titanium tin oxide (TiSn7O16) (space group Immm), Cu_{Sn} by the study of a defect (r2SCAN, against HSE06's band edges) → defect's formation energy in mid-gap, under the growth that favours it 2.30 eV
BaTi5O11 (space group P21/c), interstitial Al by the study of a defect (r2SCAN, against HSE06's band edges, with one trapped carrier's self-interaction removed) → defect's formation energy in mid-gap, under the growth that favours it -4.02 eV, interstitial's formation energy in mid-gap, from its element -6.64 eV
gallium telluride (Ga7Te10) (space group R32), Ta_{Te} by the study of a defect (r2SCAN+rVV10, against HSE06's band edges) → defect's formation energy in mid-gap, under the growth that favours it 3.99 eV
ordered InAs0.75P0.25 (space group Pmm2), Fe_{i} by the study of a defect (r2SCAN+rVV10, against HSE06's band edges) → defect's formation energy in mid-gap, under the growth that favours it 1.90 eV, interstitial's formation energy in mid-gap, from its element 1.64 eV
Aurivillius-phase SrBi2Ta2O9 (space group Cmc21), Ca on Bi's site by the study of a defect (r2SCAN, against HSE06's band edges) → defect's formation energy in mid-gap, under the growth that favours it 0.64 eV
Bi2O2S (space group Pnnm), Zr_{Bi} by the study of a defect (r2SCAN, against HSE06's band edges) → defect's formation energy in mid-gap, under the growth that favours it 0.96 eV
intermetallic Ba3ScBi3 (space group Cmce), Mg_{Sc} by the study of a defect (r2SCAN+rVV10, against HSE06's band edges, with one trapped carrier's self-interaction removed) → defect's formation energy in mid-gap, under the growth that favours it 0.20 eV
stannite CuZn2InS4 (space group I-42m), Mg_{In} by the study of a defect (r2SCAN, against HSE06's band edges, with one trapped carrier's self-interaction removed) → defect's formation energy in mid-gap, under the growth that favours it 0.23 eV
samarium copper antimonide (Sm3Cu3Sb4) (space group I-43d), Zn_{i} by the study of a defect (r2SCAN, against HSE06's band edges) → defect's formation energy in mid-gap, under the growth that favours it 2.30 eV, interstitial's formation energy in mid-gap, from its element 2.04 eV
3C-SiC (space group F-43m), Be on Si's site by the study of a defect (r2SCAN, against HSE06's band edges) → defect's formation energy in mid-gap, under the growth that favours it 3.41 eV
β-SnS (space group Cmcm), interstitial Ni by the study of a defect (r2SCAN+rVV10, against HSE06's band edges) → defect's formation energy in mid-gap, under the growth that favours it 0.93 eV, interstitial's formation energy in mid-gap, from its element 0.54 eV
ordered In0.75Ga0.25Sb (space group I-42m), Sb_{i} by the study of a defect (r2SCAN+rVV10, against HSE06's band edges) → defect's formation energy in mid-gap, under the growth that favours it 2.56 eV, interstitial's formation energy in mid-gap, from its element 2.56 eV
calcium gallium oxide (Ca2Ga2O5) (space group Ima2), Zn_{Ga} by the study of a defect (r2SCAN, against HSE06's band edges, with one trapped carrier's self-interaction removed) → defect's formation energy in mid-gap, under the growth that favours it 0.22 eV, defect's formation energy in mid-gap on its cheapest site, under the growth that favours it 0.04 eV
B2CS (space group I-42d), interstitial H by the study of a defect (r2SCAN+rVV10, against HSE06's band edges) → defect's formation energy in mid-gap, under the growth that favours it 2.78 eV
HgCdTeS (space group R3m), interstitial Zn by the study of a defect (r2SCAN+rVV10, against HSE06's band edges) → defect's formation energy in mid-gap, under the growth that favours it 1.24 eV, interstitial's formation energy in mid-gap, from its element 0.16 eV
pyrite-type GeN2 (space group Pa-3), Li_{Ge} by the study of a defect (r2SCAN, against HSE06's band edges, with one trapped carrier's self-interaction removed) → defect's formation energy in mid-gap, under the growth that favours it 0.81 eV
CdSb2 (space group I4122), interstitial Cl by the study of a defect (r2SCAN+rVV10, against HSE06's band edges) → defect's formation energy in mid-gap, under the growth that favours it 0.96 eV, interstitial's formation energy in mid-gap, from its element -1.11 eV
tin oxide (Sn3O4) (space group P21/c), Mg_{i} by the study of a defect (r2SCAN+rVV10, against HSE06's band edges) → defect's formation energy in mid-gap, under the growth that favours it 1.93 eV, interstitial's formation energy in mid-gap, from its element -1.20 eV
cadmium zinc telluride (Cd2ZnTe3) (space group Cc), Ag_{Cd} by the study of a defect (r2SCAN+rVV10, against HSE06's band edges) → defect's formation energy in mid-gap, under the growth that favours it 0.13 eV, defect's formation energy in mid-gap on its cheapest site, under the growth that favours it 0.13 eV
silver zinc indium selenide (AgZnInSe3) (space group Cm), C_{Ag} by the study of a defect (r2SCAN+rVV10, against HSE06's band edges) → defect's formation energy in mid-gap, under the growth that favours it 4.68 eV
orthorhombic Al2Mo3O12, vanadium at the Al position by the study of a defect (r2SCAN, against HSE06's band edges) → defect's formation energy in mid-gap, under the growth that favours it 0.39 eV
CuAu-ordered In0.5Ga0.5Sb (space group P-4m2), N_{i} by the study of a defect (r2SCAN+rVV10, against HSE06's band edges) → defect's formation energy in mid-gap, under the growth that favours it 3.45 eV, interstitial's formation energy in mid-gap, from its element 2.42 eV
ordered MgTe0.75S0.25 (space group Pmm2), Ge_{S} by the study of a defect (r2SCAN+rVV10, against HSE06's band edges) → defect's formation energy in mid-gap, under the growth that favours it 1.91 eV, defect's formation energy in mid-gap on its cheapest site, under the growth that favours it 1.91 eV
calcium gallium oxide (Ca5Ga6O14) (space group Cmc21), Fe_{i} by the study of a defect (r2SCAN, against HSE06's band edges) → defect's formation energy in mid-gap, under the growth that favours it 1.18 eV, interstitial's formation energy in mid-gap, from its element 1.18 eV